- non-crystalline InGaZnO4, O atom (bonded to 2 Ga and 1 Zn; to 1 In, 1 Ga and 1 Zn without the defect; 1.69 Å from the defect) at an O vacancy (charge +2; the missing O was bonded to 1 Ga and 3 Zn; nearest metals Zn at 2.1 Å, Zn at 2.1 Å, Ga at 2.1 Å, Zn at 2.3 Å and Ga at 3.1 Å): r2SCAN (remark: not checked against measurements; a learned potential made the glass; without the cell's charged background, about 0.2 eV higher per unit of positive charge; with the core hole its sign may differ) O 1s binding energy shift in the initial-state approximation, relative to the O mean in the pristine film 0.63 eV, defect-induced initial-state shift in the O 1s binding energy of the same atom 0.69 eV
- amorphous oxide of Ga and Zn in the atomic ratio 5:1, O atom (bonded to 2 Ga and 1 Zn; 3.37 Å from the defect) at interstitial H (charge -1; as a hydroxyl; nearest metals Ga at 2.6 Å, Zn at 2.7 Å, Ga at 3.1 Å, Ga at 3.2 Å and Ga at 3.3 Å): r2SCAN (remark: not checked against measurements; a learned potential made the glass; metals trap two of the electrons, and in HSE06 such forms are almost never as stable as charge +1; includes a lasting rearrangement of the glass; without the cell's charged background, about 0.2 eV higher per unit of positive charge; with the core hole its sign may differ) O 1s binding energy shift in the initial-state approximation, relative to the O mean in the pristine film 0.02 eV, defect-induced initial-state shift in the O 1s binding energy of the same atom -0.15 eV
- amorphous In-Ga-Zn oxide (In:Ga:Zn = 1:3:2), O atom (bonded to 1 In and 2 Ga; to 2 In and 2 Ga without the defect; 3.23 Å from the defect) at an O vacancy (charge 0; the missing O was bonded to 2 In, 1 Ga and 1 Zn; nearest metals In at 1.8 Å, In at 1.9 Å, Ga at 2.2 Å, Zn at 2.5 Å and Ga at 3.6 Å): r2SCAN (remark: not checked against measurements; a learned potential made the glass; with the core hole its sign may differ) O 1s binding energy shift in the initial-state approximation, relative to the O mean in the pristine film -0.36 eV, defect-induced initial-state shift in the O 1s binding energy of the same atom -0.51 eV
- amorphous InGaZnO_x (In/Ga/Zn molar ratio 1/1/2), O atom (bonded to 2 Ga and 1 Zn; 2.77 Å from the defect) at interstitial H (charge -1; as a hydroxyl; nearest metals Zn at 2.4 Å, Ga at 2.6 Å, Ga at 2.7 Å, Zn at 3.0 Å and Ga at 3.0 Å): r2SCAN (remark: not checked against measurements; a learned potential made the glass; metals trap two of the electrons, and in HSE06 such forms are almost never as stable as charge +1; without the cell's charged background, about 0.2 eV higher per unit of positive charge; with the core hole its sign may differ) O 1s binding energy shift in the initial-state approximation, relative to the O mean in the pristine film 0.09 eV, defect-induced initial-state shift in the O 1s binding energy of the same atom -0.22 eV
- amorphous InGaZnO_x (In/Ga/Zn molar ratio 4/2/3), O atom (bonded to 1 In, 1 Ga and 1 Zn; 3.34 Å from the defect) (the lower in shift of 2 such) at an O vacancy holding one H (charge -1; as H on metal; the missing O was bonded to 2 In and 2 Zn; nearest metals In at 2.1 Å, Zn at 2.2 Å, Zn at 2.3 Å, In at 2.4 Å and In at 2.8 Å): r2SCAN (remark: not checked against measurements; a learned potential made the glass; it may ionize in a larger cell; metals trap two of the electrons, and in HSE06 such forms are almost never as stable as charge +1; without the cell's charged background, about 0.2 eV higher per unit of positive charge; with the core hole its sign may differ) O 1s binding energy shift in the initial-state approximation, relative to the O mean in the pristine film -0.35 eV, defect-induced initial-state shift in the O 1s binding energy of the same atom 0.04 eV
- amorphous oxide of In and Zn in the atomic ratio 1:1, O atom (bonded to 3 In and 1 Zn; 2.92 Å from the defect) at an O vacancy holding one H (charge -1; as H on metal; the missing O was bonded to 3 In and 1 Zn; nearest metals In at 1.7 Å, In at 2.3 Å, In at 2.5 Å, In at 2.5 Å and Zn at 3.5 Å): r2SCAN (remark: not checked against measurements; a learned potential made the glass; it may ionize in a larger cell; metals trap two of the electrons, and in HSE06 such forms are almost never as stable as charge +1; without the cell's charged background, about 0.2 eV higher per unit of positive charge; with the core hole its sign may differ) O 1s binding energy shift in the initial-state approximation, relative to the O mean in the pristine film -0.07 eV, defect-induced initial-state shift in the O 1s binding energy of the same atom -0.06 eV
- amorphous oxide of In and Ga in the atomic ratio 3:1, O atom (bonded to 3 In and 1 Ga; 3.58 Å from the defect) at interstitial H (charge +1; as a hydroxyl; nearest metals In at 2.8 Å, Ga at 2.9 Å, In at 2.9 Å, In at 3.1 Å and In at 3.1 Å): r2SCAN (remark: not checked against measurements; a learned potential made the glass; includes a lasting rearrangement of the glass; without the cell's charged background, about 0.2 eV higher per unit of positive charge; with the core hole its sign may differ) O 1s binding energy shift in the initial-state approximation, relative to the O mean in the pristine film 0.11 eV, defect-induced initial-state shift in the O 1s binding energy of the same atom 0.03 eV
- amorphous In-Ga-Zn oxide (In:Ga:Zn = 3:1:2), O atom (bonded to 3 In and 1 Zn; 3.06 Å from the defect) at an O vacancy (charge +2; the missing O was bonded to 3 In and 1 Ga; nearest metals Ga at 2.2 Å, In at 2.3 Å, In at 2.4 Å, In at 2.5 Å and Zn at 3.2 Å): r2SCAN (remark: not checked against measurements; a learned potential made the glass; without the cell's charged background, about 0.2 eV higher per unit of positive charge; with the core hole its sign may differ) O 1s binding energy shift in the initial-state approximation, relative to the O mean in the pristine film 0.57 eV, defect-induced initial-state shift in the O 1s binding energy of the same atom 0.28 eV
- amorphous InGaZnO_x (In/Ga/Zn molar ratio 1/2/1), O atom (bonded to 1 In and 2 Ga; 2.84 Å from the defect) at an O vacancy holding one H (charge -1; as H on metal; the missing O was bonded to 1 In, 1 Ga and 1 Zn; nearest metals In at 2.0 Å, Zn at 2.1 Å, Ga at 2.6 Å, Ga at 3.2 Å and Zn at 3.5 Å): r2SCAN (remark: not checked against measurements; a learned potential made the glass; metals trap two of the electrons, and in HSE06 such forms are almost never as stable as charge +1; includes a lasting rearrangement of the glass; without the cell's charged background, about 0.2 eV higher per unit of positive charge; with the core hole its sign may differ) O 1s binding energy shift in the initial-state approximation, relative to the O mean in the pristine film 0.01 eV, defect-induced initial-state shift in the O 1s binding energy of the same atom 0.07 eV
- amorphous oxide of In and Zn in the atomic ratio 5:1, O atom (bonded to 3 In; 2.92 Å from the defect) (the higher in shift of 2 such) at interstitial H (charge -1; as H on metal; nearest metals In at 1.8 Å, In at 2.6 Å, In at 2.7 Å, In at 3.0 Å and In at 3.1 Å): r2SCAN (remark: not checked against measurements; a learned potential made the glass; usually not the lowest form at this charge; without the cell's charged background, about 0.2 eV higher per unit of positive charge; with the core hole its sign may differ) O 1s binding energy shift in the initial-state approximation, relative to the O mean in the pristine film -0.03 eV, defect-induced initial-state shift in the O 1s binding energy of the same atom -0.06 eV
- amorphous oxide of In and Zn in the atomic ratio 1:3, O atom (bonded to 1 In and 3 Zn; 3.40 Å from the defect) at interstitial H (charge -1; as H on metal; nearest metals Zn at 1.6 Å, Zn at 1.8 Å, Zn at 1.8 Å, Zn at 2.5 Å and Zn at 3.3 Å): r2SCAN (remark: not checked against measurements; a learned potential made the glass; usually not the lowest form at this charge; without the cell's charged background, about 0.2 eV higher per unit of positive charge; with the core hole its sign may differ) O 1s binding energy shift in the initial-state approximation, relative to the O mean in the pristine film 0.33 eV, defect-induced initial-state shift in the O 1s binding energy of the same atom 0.14 eV
- amorphous InGaZnO_x (In/Ga/Zn molar ratio 1/3/6), O atom (bonded to 1 In, 1 Ga and 1 Zn; to 1 In and 2 Ga without the defect; 3.18 Å from the defect) at an O vacancy holding one H (charge +1; as H on metal; the missing O was bonded to 2 In, 1 Ga and 1 Zn; nearest metals In at 1.8 Å, Zn at 2.2 Å, Ga at 2.2 Å, In at 2.5 Å and Zn at 3.4 Å): r2SCAN (remark: not checked against measurements; a learned potential made the glass; includes a lasting rearrangement of the glass; without the cell's charged background, about 0.2 eV higher per unit of positive charge; with the core hole its sign may differ) O 1s binding energy shift in the initial-state approximation, relative to the O mean in the pristine film 0.16 eV, defect-induced initial-state shift in the O 1s binding energy of the same atom 0.18 eV
- amorphous In-Ga-Zn oxide (In:Ga:Zn = 2:1:2), O atom (bonded to 2 In and 1 Zn; 3.19 Å from the defect) at interstitial H (charge +1; as a hydroxyl; nearest metals Zn at 2.5 Å, Zn at 2.6 Å, In at 2.8 Å, Zn at 2.9 Å and Zn at 3.0 Å): r2SCAN (remark: not checked against measurements; a learned potential made the glass; without the cell's charged background, about 0.2 eV higher per unit of positive charge; with the core hole its sign may differ) O 1s binding energy shift in the initial-state approximation, relative to the O mean in the pristine film -0.09 eV, defect-induced initial-state shift in the O 1s binding energy of the same atom 0.08 eV
- amorphous oxide of In and Zn in the atomic ratio 1:5, O atom (bonded to 1 In and 3 Zn; 3.28 Å from the defect) at an O vacancy holding one H (charge -1; as H on metal; the missing O was bonded to 4 Zn; nearest metals Zn at 1.8 Å, Zn at 1.9 Å, Zn at 2.2 Å, Zn at 2.8 Å and Zn at 3.4 Å): r2SCAN (remark: not checked against measurements; a learned potential made the glass; it may ionize in a larger cell; metals trap two of the electrons, and in HSE06 such forms are almost never as stable as charge +1; without the cell's charged background, about 0.2 eV higher per unit of positive charge; with the core hole its sign may differ) O 1s binding energy shift in the initial-state approximation, relative to the O mean in the pristine film -0.51 eV, defect-induced initial-state shift in the O 1s binding energy of the same atom 0.05 eV